Calculated properties

Formula & Symmetry & Theory & Result \\
\hline
tetragonal NbRu$_{2}$Fe & P4/mmm & PBEsol & elastic constant C12 213.3 GPa; elastic constant C13 177.4 GPa; elastic constant C33 350.6 GPa; elastic constant C44 97.41 GPa; largest spin moment on one atom 3.091 μB; Poisson's ratio (Hill average) 0.329 \\
MgSc2Mn & P4/mmm & PBEsol & elastic constant C12 50.34 GPa; elastic constant C13 45.46 GPa; elastic constant C33 77.42 GPa; elastic constant C44 45.51 GPa; largest spin moment on one atom 1.157 μB; Poisson's ratio (Hill average) 0.281 \\
trigonal CoNiCu$_{2}$ & P3m1 & r²SCAN & elastic constant C12 157.3 GPa; elastic constant C13 98.55 GPa; elastic constant C33 327.7 GPa; elastic constant C44 50.86 GPa; largest spin moment on one atom 1.970 μB; Poisson's ratio (Hill average) 0.325 \\
tetragonal Ti$_{2}$CoCu & P4mm & PBEsol & elastic constant C12 133.5 GPa; elastic constant C13 130.7 GPa; elastic constant C33 191.8 GPa; elastic constant C44 85.40 GPa; largest spin moment on one atom 0.676 μB; Poisson's ratio (Hill average) 0.334 \\
trigonal Ru$_{2}$CoAg & P3m1 & PBEsol & elastic constant C12 170.1 GPa; elastic constant C13 120.3 GPa; elastic constant C33 357.1 GPa; elastic constant C44 63.44 GPa; largest spin moment on one atom 1.465 μB; Poisson's ratio (Hill average) 0.309 \\
cubic TiFe$_{2}$Rh & F-43m & PBEsol & elastic constant C12 165.3 GPa; elastic constant C44 99.02 GPa; largest spin moment on one atom 2.883 μB; Poisson's ratio (Hill average) 0.320; longitudinal speed of sound in a polycrystal 6.206 km/s; transverse speed of sound in a polycrystal 3.192 km/s \\
cubic IrCoCuAl & F-43m & PBEsol & elastic constant C12 194.6 GPa; elastic constant C44 144.3 GPa; largest spin moment on one atom 0.879 μB; Poisson's ratio (Hill average) 0.337 \\
cubic TiCrIrZn & F-43m & PBEsol & elastic constant C12 158.9 GPa; elastic constant C44 132.1 GPa; largest spin moment on one atom 2.822 μB; Poisson's ratio (Hill average) 0.295; longitudinal speed of sound in a polycrystal 5.439 km/s; transverse speed of sound in a polycrystal 2.932 km/s \\